First-principles data

crystal  symmetry  case  method  d_min(N-Ru) [Å]
Ru  P63/mmc  W_Ru + N_i defect complex, 96-site supercell, 2.02 Å apart, sharing 4 host neighbours, N beside 5 Ru  DFT-r2SCAN  2.00